First-principles data

When Cd on a lattice site (Cd_Hg) (site 1 of 2) in Hg [P6_3/mmc] (x_Cd = 25%) is calculated with r²SCAN (remark: doubtful), the lattice constant a is 3.243 angstrom, the ⟨d⟩ from the doped site to its 12 NNs is 3.248 angstrom and the volume change per atom is -11.22 %.